DFT results

* ZnPd₆W in P4/mmm, No. 123, neutral Zn vacancy (V_Zn), 32 atoms/cell: r²SCAN+D3(BJ)-ATM density of states N(E) averaged over approximately EF ± 0.4 eV 0.469 states/eV per atom
* Sn₄Cu₄PdNi₇ in Pmmm, No. 47: MS1 theoretical bandgap energy 0.0 eV